Calculated properties

Y4Al2O9 (space group P21/c) by PBE0 -> magnetic moment 0.00 μ_B/atom